Simulation summary

(111) face of silicon in which each topmost atom carries one OH, surface Si atom (bonded to 3 Si, and to O of the adsorbate; 2.4 Å below the adsorbate-free surface's top heavy atom) beside reacted MoO2Cl2 (split into Cl2MoO (on O) and O (on Si)), areal coverage of 0.87 per square nanometer / r2SCAN ΔSCF on r2SCAN+rVV10 geometries (remark: its lab check passed, but had no case like this; an idealized termination; other products may be lower) / binding energy E_b of the silicon 2p3/2 level with respect to the vacuum level of the surface without adsorbates (calibrated to one measured line) 104.38 eV / Si 2p3/2 binding energy shift relative to the substrate peak 0.76 eV / initial-state Si 2p3/2 chemical shift referenced to the substrate signal 0.47 eV / final-state contribution to the Si 2p3/2 core-level shift relative to the substrate peak 0.29 eV
(101) surface of α-cristobalite SiO2 with a single-silanol density of 4.9 nm⁻², Si atom (in H5O3Si2; bonded to 3 H and Si) of the adsorbed product of the step O-SiH2(SiH3)* + O3 → O-SiH(SiH3)(OOOH)* (earlier: Si3H8 binds at O-H and loses SiH3 as SiH4), areal coverage of 0.61 per square nanometer / PBEsol ΔSCF on r2SCAN+rVV10 geometries (remark: its lab check passed, but had no case like this; the product may have lower forms) / binding energy E_b of the silicon 2p3/2 level with respect to the vacuum level of the surface without adsorbates (calibrated to one measured line) 105.98 eV / Si 2p3/2 binding energy shift relative to the substrate peak -2.42 eV
(0001) surface of β-Si3N4 with OH and NH coverages of 6.0 and 6.0 nm⁻², surface Si atom (bonded to O and 2 N, and to O of the adsorbate; 1.1 Å below the adsorbate-free surface's top heavy atom) beside adsorbed atomic O, areal coverage of 0.67 per square nanometer / PBEsol ΔSCF on r2SCAN+rVV10 geometries (remark: its lab check passed, but had no case like this; the surface is metastable, as it has a lower form; a bond of the surface opens) / binding energy E_b of the silicon 2p3/2 level with respect to the vacuum level of the surface without adsorbates (calibrated to one measured line) 107.75 eV / Si 2p3/2 binding energy shift relative to the substrate peak 0.82 eV
clean, dimerized Si0.5Ge0.5(100) with p(2x2) dimer buckling, surface Si atom (bonded to Si and 2 Ge, and to In of the adsorbate; 0.4 Å below the adsorbate-free surface's top heavy atom) beside reacted InMe3 (split into CH3In (on Ge and Si), CH3 (on Ge) and CH3 (on Si)), areal coverage of 0.82 per square nanometer / r2SCAN ΔSCF on r2SCAN+rVV10 geometries (remark: its lab check passed, but had no case like this; one random arrangement of the alloy; other products may be lower) / binding energy E_b of the silicon 2p3/2 level with respect to the vacuum level of the surface without adsorbates (calibrated to one measured line) 104.09 eV / Si 2p3/2 binding energy shift relative to the substrate peak -0.12 eV / initial-state Si 2p3/2 chemical shift referenced to the substrate signal -0.03 eV / final-state contribution to the Si 2p3/2 core-level shift relative to the substrate peak -0.09 eV
pristine monoclinic HfO2(001), Si atom (bonded to 4 F, and to O of the surface) of intact adsorbed SiF4, areal coverage of 0.95 per square nanometer / r2SCAN ΔSCF on r2SCAN+rVV10 geometries (remark: its lab check passed, but had no case like this; the surface is metastable, as it has a lower form; at best metastable, as a reacted form is lower; a bond of the surface opens) / binding energy E_b of the silicon 2p3/2 level with respect to the vacuum level of the surface without adsorbates (calibrated to one measured line) 110.15 eV
clean NiSi(010) (Pnma setting, b the shortest axis), surface Si atom (bonded to 4 Ni and Si, and to Al of the adsorbate; 0.1 Å above the adsorbate-free surface's top heavy atom) beside intact adsorbed AlHMe2, areal coverage of 0.89 per square nanometer / PBEsol ΔSCF on r2SCAN+rVV10 geometries (remark: its lab check passed, but had no case like this; the thin slab distorts; the surface is metastable, as it has a lower form; partly dissociated, with a bond stretched by over 18%; at best metastable, as a reacted form is lower) / Si 2p3/2 core-level binding energy relative to E_F (calibrated against one experimental peak) 99.00 eV / Si 2p3/2 binding energy shift relative to the substrate peak -0.77 eV